First-principles data

1. PdCu3Ga3 [P63/m, hexagonal]: DFT-r2SCAN a-axis lattice constant 7.218 Å, c 4.183 Å, crystallographic density Dx 8.908 g/cm³, average nearest-neighbor distance ⟨dNN⟩ 2.563 Å, shortest interatomic distance 2.541 Å
2. cobalt metal [Fm-3m, cubic]: DFT-PBEsol a-axis lattice constant 3.463 Å, crystallographic density Dx 9.425 g/cm³, average nearest-neighbor distance ⟨dNN⟩ 2.449 Å, shortest interatomic distance 2.449 Å; vs observed: a = 3.55 Å (fcc (β), 293 K), density = 8.8 g/cm³ (fcc, 298 K)
3. wurtzite CdS [P63mc], Te substituting for Cd, 1 in 24: DFT-HSE06 a-axis lattice constant 4.172 Å, c 6.866 Å, mean distance between the dopant and its 4 nearest neighbours 2.845 Å, relative change in mean atomic volume 1.462 %
4. ScRhPtSn [I-4m2, tetragonal], Ag_{Rh}, substituted fraction x = 1/8: DFT-r2SCAN a-axis lattice constant 4.254 Å, c 7.543 Å, mean distance between the dopant and its 12 nearest neighbours 2.933 Å, relative change in mean atomic volume 1.191 %
5. Pd6S [P-31c, trigonal]: DFT-r2SCAN a-axis lattice constant 5.088 Å, c 9.563 Å
6. La4Sn3 [I-43d, cubic], Ca_{La}, doped with 12.5% calcium: DFT-r2SCAN a-axis lattice constant 9.820 Å, mean distance between the dopant and its 9 nearest neighbours 3.536 Å, relative change in mean atomic volume -0.836 %
7. Y2Pt [Pnma, orthorhombic], Ag_{Pt}, substituted fraction x = 1/8: DFT-r2SCAN a-axis lattice constant 7.148 Å, unit-cell parameter b 4.823 Å, c 8.844 Å, mean distance between the dopant and its 7 nearest neighbours 3.046 Å, relative change in mean atomic volume 0.915 %
8. Ba2Cu3BiO6 [P4/mmm]: DFT-r2SCAN a-axis lattice constant 3.880 Å, c 12.06 Å